Within PBE0@PBE, B2O3-I is found to have a theoretical electronic band gap of 9.29 eV. In the lab, it shows a band gap of 9.0 eV (α, hexagonal).